DFT results

| formula | system | method | remark | result |
|---|---|---|---|---|
| Σ3 (111) twin boundary in B20 CoSi | - | LDA + Landauer transport | the same calculation in r2SCAN missed its lab check on pure metals' clean boundaries; sensitive to the cell, as the crystal has few channels; may not be converged; its magnetic state is unsure | specific resistance (resistance × area) 22.3 fΩ m²; mean electron reflectivity 64.2 %; Landauer conductance divided by cross-sectional area 0.02881 ×10¹⁵ S/m² |
| gas-phase dissociative electron attachment e⁻ + Hacac → acac + H⁻ | parent molecule: acetylacetone (enol), acac: the neutral radical of the acetylacetonato ligand | CCSD(T)//ωB97X-D3(BJ) | not checked against measurements | E_th (thermochemical, 0 K) 3.33 eV |